Calculated properties

GaRhHf (No. 62) by DFT-HSE06 => theoretical energy band gap 0.00 eV